C2ScV (P6_3/mmc, No. 194) | r2SCAN | net spin moment: 0.00 μ_B/atom
BiCdPRa (P4/nmm, No. 129) | r2SCAN+rVV10, for the best-conducting or the mean polarisation | lowest plasmon energy ħω_p (highest-conductivity or averaged polarization): 10.57 eV